Calculated properties

Within r2SCAN+D3(BJ), In₂BaO₄ [No. 182] is found to have a mean high-frequency relative permittivity of 3.696 and a directionally averaged long-wavelength refractive index of 1.923.

InAlN₂ [No. 115] (+1% [100] uniaxial strain) was studied in SOGGA11 (remark: doubtful), where its mean high-frequency relative permittivity equals 6.124 and its directionally averaged long-wavelength refractive index equals 2.475.

Ag5BrI4 [I4/mmm] (-1% biaxial strain in the (110) plane) was studied in r²SCAN, where its mean high-frequency relative permittivity equals 6.244 and its directionally averaged long-wavelength refractive index equals 2.499.

Within r²SCAN, ZnCdTe2 [Pmn21] is found to have a mean high-frequency relative permittivity of 7.605 and a directionally averaged long-wavelength refractive index of 2.758.

Within GGA-PBEsol, GaCsSbH [No. 156] (remark: doubtful) is found to have a mean high-frequency relative permittivity of 11.16 and a directionally averaged long-wavelength refractive index of 3.341.

Within r²SCAN, Zn₂MgSTeSe [No. 5] is found to have a mean high-frequency relative permittivity of 5.821 and a directionally averaged long-wavelength refractive index of 2.413.

Pd₂P₄S₅O₇ [No. 1] was studied in GGA-PBEsol, where its mean high-frequency relative permittivity equals 5.229 and its directionally averaged long-wavelength refractive index equals 2.287.

SnCa₂GeSe₄ [No. 10] ((001) in-plane biaxial strain of -1.5%) was studied in AK13, where its mean high-frequency relative permittivity equals 8.330 and its directionally averaged long-wavelength refractive index equals 2.886.

Rb₂Sb₂STe₃ [No. 1] was studied in GGA-PBEsol (remark: doubtful), where its mean high-frequency relative permittivity equals 8.521 and its directionally averaged long-wavelength refractive index equals 2.919.

BaSrMg3O5 [Imm2] was studied in r²SCAN, where its mean high-frequency relative permittivity equals 3.575 and its directionally averaged long-wavelength refractive index equals 1.891.

Ag2Au2SnPbO4 [C2] (+1% biaxial strain in the (001) plane) was studied in r²SCAN (remark: doubtful), where its mean high-frequency relative permittivity equals 7.619 and its directionally averaged long-wavelength refractive index equals 2.760.

Within GGA-PBEsol, brownmillerite-type In₂Sr₂O₅ (+1% [001] uniaxial strain) (remark: doubtful) is found to have a mean high-frequency relative permittivity of 4.325 and a directionally averaged long-wavelength refractive index of 2.080.

Within GAM, AgIrS2 [P-3m1] (remark: doubtful) is found to have a mean high-frequency relative permittivity of 14.95 and a directionally averaged long-wavelength refractive index of 3.866.

Sr₄OSe₃ [No. 166] was studied in r²SCAN (remark: doubtful: differences from other cells or methods may come from unequal k-meshes, smearings or other settings), where its mean high-frequency relative permittivity equals 4.605.

Within r²SCAN, Na₂GeN₂ [No. 139] (remark: doubtful) is found to have a mean high-frequency relative permittivity of 3.832 and a directionally averaged long-wavelength refractive index of 1.957.

Within GGA-PBEsol, TiAg₃LiSeS₃ [No. 160] is found to have a mean high-frequency relative permittivity of 6.294 and a directionally averaged long-wavelength refractive index of 2.509.